{"compound": "otherwise clean AlN(10-10)", "system": "reaction B(C2H5)3(g) + NH2* → NH(B(C2H5)2)* + C2H6(g) (exchange with a surface group; the two bonds swap partners) at a surface Al atom, a neighbouring N bears H, 1.23 nm² cell", "method": "r²SCAN+rVV10", "B–N interatomic distance for the new bond in the product structure [Å]": 1.40}